DFT results

formula & symmetry & case & functional & net magnetization [μ_B/atom] \\
\hline
Ni8Sb(110) surface & I4/mmm, no. 139 & 10.6 Å film & GAM & 0.32 \\
VMoW2O8(010) surface & Cmm2, no. 35 & 10.2 Å film & DFT-PBEsol & 0.05 \\
NiIr2O6 & P4_2/mnm, no. 136 & - & DFT (LDA) & 0.13 \\
Fe4CoAl2 & R-3m & - & DFT-HSE06 & 1.69 \\
PtFeO2 & - & (11-20) film, about 8 Å thick (on the ordered crystal's own axes) & DFT-HSE06 & 0.54 \\
FeYF6(001) surface & Fm-3m, no. 225 & 12.3 Å film & DFT-r2SCAN & 0.62 \\
PtCoSr2O6 & - & slab cut parallel to the (100) plane, about 8 Å thick & DFT (LDA) & 0.32 \\
TiCeGe & P4/nmm, no. 129 & - & DFT-r2SCAN & 0.85 \\